Calculated properties

B2Zr (space group P6/mmm, No. 191), La dissolved, chemical potentials bounded by the elemental phases or spontaneous vacancy formation, competing compounds not considered / RPBE on r²SCAN geometries (remark: the same calculation in r2SCAN missed its lab check; may not be converged with the cell's size; this route is in doubt) / equilibrium activation energy for diffusion by the Zr vacancy mechanism, relative to its most stable site (Zr-rich limit) 10.64 eV / B-rich equilibrium activation enthalpy of diffusion via V_Zr, with its most stable site as the zero of energy 7.65 eV